DFT results

PdPtNi2Si4 (Pm), +3% uniaxial strain along [010]; DFT-r2SCAN; calculated band-gap energy 0.00 eV
ordered Cd0.5Zn0.5O (P3m1), at 20 GPa; revTPSS; calculated band-gap energy 0.00 eV
ZrGe3Si2N8 (Pm); HSE06@PBE; calculated band-gap energy 3.48 eV
HfZrTiN3 (P3m1), biaxially strained by +2.4% in the (0001) plane; DFT-PBEsol; calculated band-gap energy 0.00 eV